Calculations on the neutral yttrium vacancy in LaYRu₄ (F4̄3m) (24-atom supercell, elemental reference states) with r2SCAN yield a formation energy E_f of 2.71 eV.

Calculations on the neutral cadmium vacancy (site 4 of 6) in MgCd₆Se₆Te (R3m) (42-atom supercell, elemental reference states) with r2SCAN yield a formation energy E_f of 3.95 eV.

With r2SCAN, we obtain for a (110)-oriented surface of YSc₈ (I4/mmm) (t_film = 6.9 Å) an E_surf of 1.24 J m-2.

With WC, we obtain for a (100)-oriented surface of CaCuAl (Pnma) (t_film = 14.0 Å) (remark: doubtful: it includes the strain energy of another functional's geometry) an E_surf of 1.27 J m-2.

Calculations on a (112̄0)-oriented surface of Sc₂AsS (R3̄m) (t_film = 3.7 Å) with PBEsol yield a DOS near E_F (about ±0.2 eV) of 0.644 states/eV per atom.

With LDA, we obtain for neutral indium on the gallium site in InGa₃Al₂N₆ (P31m) (supercell of 36 atoms) a calculated largest spacing between adjacent energy levels near the Fermi level of 2.078 eV and a calculated energy of the lowest unoccupied state relative to the highest occupied state of 2.078 eV.

Calculations on Au5Ag4In6 (Cm) with PBEsol yield an a-axis length of 7.737 angstrom, a b lattice parameter of 4.455 angstrom and a lattice parameter c of 19.25 angstrom.

Calculations on the (100) surface of Zr2ZnIn (I4/mmm) (10.8 Å film) with BEEF-vdW yield an E_vac − E_F of 3.99 eV.

With r2SCAN, we obtain for the (10-10) surface of FePt5 (P-62m) (4.1 Å film) a DOS near E_F (about ±0.2 eV) of 0.896 states/eV per atom and a maximum local spin moment of 3.583 μB.

Calculations on Ge₄S₆SeTe (R3m) with PBEsol yield an average volume per atom of 20.5 Å³/atom.

With HSE06, we obtain for the (010) surface of HgTl2SnI4 (C2/m) (9.3 Å film) an E_surf of 0.09 J m-2.

With PBEsol, we obtain for a neutral Ta-on-Co antisite in TaCo2Cu (P4/mmm) (32-atom cell) a DOS near E_F (about ±0.4 eV) of 0.509 states/eV per atom.

With r2SCAN, we obtain for BaZn₂GeSi (I4mm) a DOS near E_F (about ±0.4 eV) of 0.161 states/eV per atom.

With HSE06, we obtain for neutral palladium on the gold site in Pt₃Pd₄Au (C2/m) (supercell of 32 atoms) a DOS near E_F (about ±0.4 eV) of 1.135 states/eV per atom.

With vdW-DF-cx, we obtain for Ge substituting for As (site 2 of 3) in In6N2PAs3 (P1) (1 in 6) (remark: doubtful: it includes the strain energy of another functional's geometry) a substitution energy E_sub of 0.80 eV.

With r2SCAN, we obtain for neutral hydrogen in an interstitial position in ordered Sr₀.₈Ca₀.₂S (I4/mmm) (supercell of 30 atoms) (remark: doubtful) a maximum local spin moment of 0.487 μB.

With TM, we obtain for Ti₅TaC₅ (P1̄) a DOS near E_F (about ±0.4 eV) of 0.358 states/eV per atom.

With MACE-MPA-0+D3(BJ) (machine-learned potential), we obtain for RbBS₃ (P2₁/c) an enthalpy of formation of -0.86 eV/atom.

With PET-OMat-S (machine-learned potential), we obtain for CoPd₂NiGe₈ (C2) an enthalpy of formation of -0.17 eV/atom.

With r²SCAN+SOC, we obtain for GeTe (R-3m) a DOS near E_F (about ±0.2 eV) of 0.051 states/eV per atom.

With PBEsol, we obtain for the neutral titanium vacancy (next to 8 Mo and 6 Ti) in Ti₃Mo₂Cu (P4/mmm) (24-atom supercell, elemental reference states) a formation energy E_f of 4.15 eV.

With PBEsol, we obtain for a (100)-oriented surface of Pd₅Ag₄ (I4/mmm) (t_film = 12.6 Å) an E_surf of 1.74 J m-2.

With r2SCAN, we obtain for neutral lanthanum on the strontium site in SrLaAsS (R3m) (supercell of 28 atoms) a mean outward relaxation of the nearest neighbours around the defect of -0.070 angstrom and a largest displacement of a host atom of 0.079 angstrom.

Calculations on neutral oxygen in an interstitial position in Ga₃Al₂B₃P₈ (P222) (32-atom supercell, elemental reference states) with PBEsol yield a formation energy E_f of -2.11 eV.

Calculations on Pb₃SnSe₂Te₂ (Cm) with HISS yield a calculated min. direct gap of 0.947 eV.

Calculations on a (101̄0) thin film of Zr₆PdSe₂ (ca. 13 Å thick, in the ordered crystal's own setting, outermost Zr sites occupied by Ti) with PBEsol yield an E_vac − E_F of 3.49 eV.

With LDA, we obtain for an ultrathin sheet of Ca₂CdI₆ (P3̄1m) (2-layer slab) an electron affinity (EA) of 4.12 eV.

Calculations on a (100)-oriented surface of Pd₄Au₃Sn (I4/mmm) (t_film = 10.4 Å) with PBEsol yield an E_surf of 1.38 J m-2.

With WC, we obtain for a (010)-oriented surface of RhCo₄Pt₃ (C2/m) (t_film = 5.3 Å) (remark: doubtful: it includes the strain energy of another functional's geometry) an E_surf of 2.68 J m-2.

Calculations on the neutral tin vacancy in Zr₅Zn₂Sn (Fmmm) (supercell of 32 atoms) with HISS yield a DOS near E_F (about ±0.4 eV) of 0.934 states/eV per atom.

Calculations on Pt substituting for Rh in HfRh2Ga (I4/mmm) (1 in 16) with PBEsol yield a DOS near E_F (about ±0.4 eV) of 0.300 states/eV per atom.

With HLE17, we obtain for a (100)-oriented surface of Ag₂TeI₄ (I4/m) (t_film = 8.0 Å) an ionization potential of 7.51 eV.